Computed values

1. (100)-oriented Fe2LuSi2 surface in I4/mmm, 5.8 Å film: HSE12s (remark: doubtful) work function 4.12 eV
2. (001)-oriented ZnSc2N surface in Cmcm, 8.8 Å film: HSE work function 3.46 eV
3. (001)-oriented Hf5C4N surface in I4/m, 4.6 Å film: r²SCAN work function 2.69 eV
4. Ta4W2Mo3 in P-3m1, (10-10) surface, 11.7 Å film: GGA-PBEsol work function 4.14 eV